DFT results

Within DFT (PBEsol), the K<sub>2</sub>CdGeSe<sub>4</sub> (100) surface in #121 (film thickness 4.0 Å) is found to have an electron affinity of 3.4 eV. The (10-10) surface of Ti5Ru in P63/mmc (9.4 Å film) was studied in hybrid DFT (HSE06), where its theoretical E<sub>gap</sub> equals 0.0 eV.